DFT results

C2 N1 Ta1 Zr2 (space group I4/mmm) / MS2 / mean density of states in a window of roughly ±0.4 eV centred on E_F: 0.280 states/eV per atom
HfScW2V2 intermetallic (space group Imm2) / r²SCAN / mean density of states in a window of roughly ±0.4 eV centred on E_F: 1.524 states/eV per atom
MoReS4, sheet, under +1.6% of biaxial strain in its plane / WC / mean density of states in a window of roughly ±0.4 eV centred on E_F: 0.458 states/eV per atom
Bi1 Sb1 Te3 (space group Cm) / GGA-PBEsol / mean density of states in a window of roughly ±0.4 eV centred on E_F: 0.171 states/eV per atom
silver lead oxide (Ag5Pb2O6) (space group P-31m), Al on the Pb site, doped with 16.7% aluminum / r²SCAN / mean density of states in a window of roughly ±0.4 eV centred on E_F: 0.082 states/eV per atom
Ru8CuAl7 intermetallic (space group I4/mmm) / GGA-PBEsol / mean density of states in a window of roughly ±0.4 eV centred on E_F: 0.810 states/eV per atom
WTiO4 (space group Pmmm) / LDA (VWN) / mean density of states in a window of roughly ±0.4 eV centred on E_F: 0.465 states/eV per atom
lanthanum ruthenium silicide (LaRu2Si2) (space group I4/mmm), neutral vacancy on the Si sublattice, 25-site supercell / GGA-PBE / mean density of states in a window of roughly ±0.4 eV centred on E_F: 0.620 states/eV per atom